{"formula": "C26H20O4", "sg": "P-1, triclinic", "xc": "r2SCAN+rVV10 shifted to the HSE06 gap", "refractive index at long wavelengths": 1.78, "electronic permittivity": 3.18, "refractive index at 589 nm": 1.83, "birefringence at long wavelengths": 0.150, "birefringence at 589 nm": 0.164, "Abbe number": 24}